First-principles data

We ran PBEsol on Sn/Pd(111) (single adatom, B step, triangular microfacet) (remark: the program warned about an electronic state) and found that its nearest-neighbour distance to Pd at the foot of the step is 2.62 Å, its Bader charge at the step's foot is 0.68 e and its magnitude of the Hirshfeld spin moment at the step's foot is 0.00 μ_B.